Calculated properties

Formula & Case & Method & Remark & Result \\
\hline
OH-covered wurtzite CoO(0001) (5.7 bridging OH/nm²) as a model for the native oxide on Co & reaction Mo(PhEt)2 → Mo(PhEt)* + PhEt (Mo(PhEt)2 = bis(ethylbenzene)molybdenum), 1.40 nm² periodic slab model & r2SCAN+rVV10 & - & length of the new Mo-O bond in the product 2.10 Å \\
aminated monoclinic HfO2(001), with 3.8 bridging NH2 and 3.8 bridging OH per nm² & reaction MoCl5 → MoCl4* + Cl*, 1.06 nm² cell & r2SCAN+rVV10 & the slab has a lower form & length of the new Mo-O bond in the product 1.88 Å; length of the new Cl-Hf bond in the product 2.52 Å \\